First-principles data

SevenNet-l3i5 (machine-learned potential) gives a (110)-oriented surface of tetragonal Al3CuNi2 [No. 123] (slab thickness = 8.2 Å) a surface energy of 1.44 J/m².
PBEsol predicts that a (111)-oriented surface of cubic In2Ni6C [No. 225] (slab thickness = 13.0 Å) has a surface energy of 1.52 J/m².
PBEsol gives a (11-20)-oriented surface of rhombohedral Ni2PdSi4 [No. 166] (slab thickness = 9.1 Å) a surface energy of 1.67 J/m².
PBEsol+D3(BJ)-ATM gives a (100)-oriented surface of tetragonal U2SbN2 [No. 139] (slab thickness = 7.6 Å) a surface energy of 1.95 J/m².
LDA predicts that a (110)-oriented surface of cubic SnInCu [No. 216] (slab thickness = 4.5 Å) (remark: doubtful: it includes the strain energy of another functional's geometry) has a surface energy of 0.92 J/m².
PBEsol gives the (010) surface of Cd2HgTe3 [Imm2] (13.8 Å film) a surface energy of 0.27 J/m².
PBEsol predicts that the (11-20) surface of Hf2S [P-3m1] (10.3 Å film) has a surface energy of 1.97 J/m².
MACE-MPA-0 (machine-learned potential) gives a (10-10)-oriented surface of trigonal Al2Ga4Ag2Mg3 [No. 164] (slab thickness = 7.6 Å) a surface energy of 0.84 J/m².
r2SCAN gives a (100)-oriented surface of tetragonal AgPt8 [No. 139] (slab thickness = 15.1 Å) a surface energy of 1.90 J/m².
LDA gives a (0001)-oriented surface of hexagonal CdO [No. 194] (slab thickness = 9.5 Å) (remark: doubtful: it includes the strain energy of another functional's geometry) a surface energy of 0.88 J/m². Experimentally, CdO (Fm-3m) has a mean surface energy of 0.5 J/m² (rough surface enthalpy from heat of dissolution of powder, heat of solution calorimetry).
HSEsol predicts that a (111)-oriented surface of cubic Ir6Zr2B [No. 225] (slab thickness = 9.3 Å) (remark: doubtful: it includes the strain energy of another functional's geometry) has a surface energy of 2.87 J/m².
HSEsol gives the (100) surface of NaIO3 [Pnma] (9.6 Å film) (remark: doubtful: it includes the strain energy of another functional's geometry) a surface energy of 0.32 J/m².
PBEsol predicts that a (10-10)-oriented surface of hexagonal BiPbK [No. 186] (slab thickness = 16.1 Å) has a surface energy of 0.52 J/m².
HSE06 gives a (010)-oriented surface of orthorhombic Ga4CoIrSc2 [No. 38] (slab thickness = 10.2 Å) (remark: doubtful: it includes the strain energy of another functional's geometry) a surface energy of 1.75 J/m².
r2SCAN gives a (010)-oriented surface of monoclinic TiRb2Br4I2 [No. 12] (slab thickness = 3.7 Å) a surface energy of 0.10 J/m².
PBEsol predicts that the (110) surface of Al2PSb [I-42d] (10.3 Å film) has a surface energy of 0.77 J/m².